DFT results

Crystal; Symmetry; Case; Functional; Remark; Result
Al3 N4 Ti1; Pm-3m; on the lattice of Al3InN4; PBEsol+DMFT; -; "largest screened d-shell local moment in the paramagnetic phase 0.246 μB; largest instantaneous d-shell magnetic moment 1.438 μB; quasiparticle mass renormalization 1.435"
As1 Mn1 Pd5; P4/mmm; -3% biaxial strain in the (001) plane; PBEsol+DMFT; not the ground state; "largest screened d-shell local moment in the paramagnetic phase 4.160 μB; largest instantaneous d-shell magnetic moment 4.232 μB"
W2CrSe4Te2; P3m1; at 2 GPa; PBEsol+DMFT; -; "largest screened d-shell local moment in the paramagnetic phase 0.213 μB; largest instantaneous d-shell magnetic moment 2.110 μB"
CoPd3Ni3; R3m; -; PBEsol+DMFT; -; "largest screened d-shell local moment in the paramagnetic phase 1.499 μB; largest instantaneous d-shell magnetic moment 1.884 μB; quasiparticle mass renormalization 2.898"
Al2 Co2 Ir1 Mn2 Pd1; Pmmm; -; PBEsol+DMFT; -; "largest screened d-shell local moment in the paramagnetic phase 3.590 μB; largest instantaneous d-shell magnetic moment 3.742 μB"
Mn2CuC; R-3m; -; PBEsol+DMFT; -; "largest screened d-shell local moment in the paramagnetic phase 2.228 μB; largest instantaneous d-shell magnetic moment 2.771 μB"
B2 NiMn; Pm-3m; -1% uniaxial strain along [001]; PBEsol+DMFT; -; "largest screened d-shell local moment in the paramagnetic phase 3.531 μB; largest instantaneous d-shell magnetic moment 3.683 μB"
Fe3 In4; C2/m; at 4 GPa; PBEsol+DMFT; -; "largest screened d-shell local moment in the paramagnetic phase 1.487 μB; largest instantaneous d-shell magnetic moment 2.179 μB; quasiparticle mass renormalization 3.769"
Nb1 O8 Ti2 V1; P2/m; -; PBEsol+DMFT; -; "largest screened d-shell local moment in the paramagnetic phase 1.895 μB; largest instantaneous d-shell magnetic moment 2.154 μB"
Cu9 Mn2 Sb1; P4/mmm; -; PBEsol+DMFT; -; "largest screened d-shell local moment in the paramagnetic phase 3.589 μB; largest instantaneous d-shell magnetic moment 3.706 μB"
Cr3 Cu2 S8 V1; R-3m; -; PBEsol+DMFT; -; "largest screened d-shell local moment in the paramagnetic phase 3.035 μB; largest instantaneous d-shell magnetic moment 3.282 μB"
Co3 Ge1 Ti2; P63/mmc; -; PBEsol+DMFT; -; "largest screened d-shell local moment in the paramagnetic phase 0.136 μB; largest instantaneous d-shell magnetic moment 1.625 μB; quasiparticle mass renormalization 1.302"